First-principles data

Q: What does r²SCAN+rVV10 give for Tl4OF2 (C2/m, No. 12) (remark: without LO-TO splitting)?
A: The ω_max(Γ) is 281 cm-1.

Task: estimate the r²SCAN result for SnKAs3O6 (R3, No. 146).
Answer: averaged effective mass of the heavier carrier type (electron or hole) 6.37 m₀ and heavier-to-lighter carrier mean effective mass ratio 5.21

Task: estimate the r²SCAN+rVV10 result for AlAgCu2Pt7O2 (R3m, No. 160).
Answer: calculated electronic band gap 0.00 eV

Q: What does r²SCAN give for InCu3Pd4 (P4/nmm, No. 129)?
A: The net magnetic moment μ is 0.00 Bohr magnetons per atom.

Q: What does a learned potential, on a structure that the potential relaxed and DFT didn't give for calcium diboride (P6/mmm, No. 191)?
A: The volume after relaxation with a machine-learning interatomic potential instead of DFT is 12.14 A^3/atom, the E_f (MLIP energy and geometry, not DFT-relaxed) is -0.150 eV per atom and the machine-learned force field energy above the hull of competing phases (MLFF-optimised geometry, not optimised by DFT) is 195 meV/atom.

Q: What does r²SCAN give for palladium hydride (Pm-3m, No. 221)?
A: The enthalpy of formation is 0.01 eV per atom.

Q: What does r²SCAN+rVV10 give for γ-chromium oxyhydroxide (Cmc2_1, No. 36)?
A: The largest atomic magnetic moment is 2.41 μB, the saturation magnetization is 0.00 T and the min(E_non-FM) − EFM is -8 meV per magnetic atom.

Task: estimate the r²SCAN result for V2Pb2BaO8 (R-3m, No. 166).
Answer: effective mass of electrons 1.44 m₀

Task: estimate the r²SCAN result for GaNb8Ti (R3m, No. 160).
Answer: atomic volume 17.6 A^3/atom

Task: estimate the optB86b-vdW result for PtHgO (R3m, No. 160).
Answer: ρ 15.36 g/cm^3, energy above the lowest-energy combination of other phases 542 meV/atom and D(EF) 0.55 per eV per atom

Task: estimate the r²SCAN result for BiTl2K (Fm-3m, No. 225).
Answer: flat-surface absorptance averaged over the solar spectrum 46 %, Q_LSP (−ε′/ε″) at 300 nm 1.49, R(300 nm) 69 %, luminous transmittance in daylight (10 nm film) 15 %, reflectance contrast between polarisations at 300 nm 0 points and intermediate principal plasma energy normalized to the largest 1

Task: estimate the HSE06 result for MoW2Cs6O12 (C2/m, No. 12).
Answer: calculated electronic band gap 6.22 eV